DFT results

## MoNb2S6, free-standing 2D crystal
PBEsol results
work function Φ: 6.07 eV